First-principles data

According to r²SCAN+U, monoclinic TiAlCa$_2$O$_5$ [Cc] has a calculated electronic band gap of 1.11 eV.